Se1 Zr2 in P6₃/mmc, No. 194, Cl-for-Se substitution, 1 in 8; hybrid DFT (HSE06); density of states within about 0.4 eV of the Fermi level: 0.537 states/eV per atom
Au6 Si1 in R3̄, No. 148; PBEsol+SOC; density of states within about 0.4 eV of the Fermi level: 0.305 states/eV per atom
Mg6RhAg in I4/mmm, neutral Rh vacancy, 72-atom cell; r2SCAN+D3(BJ); density of states within about 0.4 eV of the Fermi level: 0.329 states/eV per atom
Ge3 La1 Pt6 Si1 in P6̄m2, No. 187, Al-for-Pt substitution (11-fold site), 1 in 18; BEEF-vdW; density of states within about 0.4 eV of the Fermi level: 0.438 states/eV per atom
Al1 O1 Sr3 in Pm3̄m, No. 221; DFT (PBEsol); density of states within about 0.4 eV of the Fermi level: 0.711 states/eV per atom; highest zone-centre vibration of the computed cell: 229.7 cm⁻¹
Te8 Ti5 in C2/m, No. 12, neutral interstitial Ti, 26-atom cell; DFT (r2SCAN); density of states within about 0.4 eV of the Fermi level: 0.885 states/eV per atom
Ir9 V2 Zn1 in P4/mmm, No. 123; r2SCAN+SOC; density of states within about 0.4 eV of the Fermi level: 0.742 states/eV per atom
Au3 Ga6 Sr2 in P31m, No. 157; r2SCAN+SOC; density of states within about 0.4 eV of the Fermi level: 0.386 states/eV per atom
As3 Ga1 In3 N1 in P1, No. 1, Si-for-Ga substitution, 1 in 4; DFT (r2SCAN); density of states within about 0.4 eV of the Fermi level: 0.097 states/eV per atom
ordered Sn₀.₃₇₅Si₀.₆₂₅ in P3m1, No. 156, neutral Sn vacancy (next to 4 Sn), 32-atom cell; DFT (PBEsol) (remark: doubtful); density of states within about 0.4 eV of the Fermi level: 0.226 states/eV per atom
L12 CoPt₃, Sn-for-Pt substitution, 1 in 24; DFT (r2SCAN); density of states within about 0.4 eV of the Fermi level: 0.731 states/eV per atom; spin polarisation near the Fermi level: -21.31 %; largest spin moment on one atom: 2.289 μB
Ir2 Pd1 Y3 in Cmmm, No. 65; hybrid DFT (HSE06); density of states within about 0.4 eV of the Fermi level: 0.339 states/eV per atom; shear modulus (Hill average): 48.52 GPa; Young's modulus (Hill average): 128.6 GPa; Poisson's ratio (Hill average): 0.325